Computed values

An O atom (bonded to 1 In and 2 Ga; 3.33 Å from the defect) at interstitial H (charge -1; as a hydroxyl; nearest metals Zn at 2.4 Å, Ga at 2.5 Å, In at 2.6 Å, In at 2.7 Å and Zn at 3.0 Å) in amorphous InGaZnO4 generated with a cooling rate of 3 K/ps was studied in HSE06 on r²SCAN geometries (remark: such values missed their lab check; a learned potential made the glass; it may ionize in a larger cell; metals trap two of the electrons, and in HSE06 such forms are almost never as stable as charge +1; includes a lasting rearrangement of the glass), where its oxygen-17 quadrupolar coupling C_Q equals 4.96 MHz.